Simulation summary

We ran r2SCAN on Mn3FeCo4 in P4/mmm and found that its shear elastic modulus is 117 GPa and its elastic modulus is 295 GPa.

We ran r2SCAN+rVV10 on GeSiS3 in P21/c and found that its shear elastic modulus is 14 GPa and its elastic modulus is 34 GPa.

We ran r2SCAN on FeAl3Si2 in Pbcn and found that its shear elastic modulus is 90 GPa and its elastic modulus is 217 GPa.

We ran r2SCAN+U on Fe32O35 in P1 and found that its shear elastic modulus is 56 GPa and its elastic modulus is 149 GPa.

When Y3IrO in Cmcm is calculated with r2SCAN, the shear elastic modulus is 41 GPa and the elastic modulus is 108 GPa.

We ran r2SCAN on In8Ir(PF6)7F6 in P-1 and found that its shear elastic modulus is 4 GPa and its elastic modulus is 12 GPa.

We ran r2SCAN on SrCu3Al5 in Cmcm and found that its shear elastic modulus is 48 GPa and its elastic modulus is 120 GPa.

When Mn2AlCr3S8 in R-3m is calculated with r2SCAN, the shear elastic modulus is 38 GPa and the elastic modulus is 101 GPa.

When Nb6V3Ni3C2 in Imm2 is calculated with r2SCAN, the shear elastic modulus is 122 GPa and the elastic modulus is 309 GPa.

When Ti3SiN2 in P63/mmc is calculated with r2SCAN, the shear elastic modulus is 138 GPa and the elastic modulus is 342 GPa.

When Sc3Zr2Sb3 in P63/mcm is calculated with r2SCAN, the shear elastic modulus is 50 GPa and the elastic modulus is 127 GPa.

We ran r2SCAN on ScMgIn in P63/mmc and found that its shear elastic modulus is 39 GPa and its elastic modulus is 97 GPa.

When NiGa2Te4 in P-3m1 is calculated with r2SCAN+rVV10, the shear elastic modulus is 20 GPa and the elastic modulus is 50 GPa.

We ran r2SCAN on In2HfO5 in Cmcm and found that its shear elastic modulus is 55 GPa and its elastic modulus is 148 GPa.

When Sr8Mn15CdSb16 in Cm is calculated with r2SCAN+rVV10, the shear elastic modulus is 27 GPa and the elastic modulus is 68 GPa.

When WGe2 in P6222 is calculated with r2SCAN, the shear elastic modulus is 109 GPa and the elastic modulus is 274 GPa.

We ran r2SCAN on Ti3GaC in Cmcm and found that its shear elastic modulus is 115 GPa and its elastic modulus is 278 GPa.

We ran r2SCAN on Ba2Fe6O11 in Pnnm and found that its shear elastic modulus is 39 GPa and its elastic modulus is 104 GPa.

When Co11RhGa24 in I4/mmm is calculated with r2SCAN, the shear elastic modulus is 68 GPa and the elastic modulus is 174 GPa.

When Sb5Se8 in F-43m is calculated with r2SCAN, the shear elastic modulus is 4 GPa and the elastic modulus is 11 GPa.

We ran r2SCAN on Mg7Sn in P-6m2 and found that its shear elastic modulus is 17 GPa and its elastic modulus is 44 GPa.

When MgPtSi in Pnma is calculated with r2SCAN, the shear elastic modulus is 44 GPa and the elastic modulus is 120 GPa.

We ran r2SCAN+rVV10 on K2ZnSe2 in Ibam and found that its shear elastic modulus is 12 GPa and its elastic modulus is 30 GPa.

When V3SeCl7 in P3m1 is calculated with r2SCAN, the shear elastic modulus is 10 GPa and the elastic modulus is 24 GPa.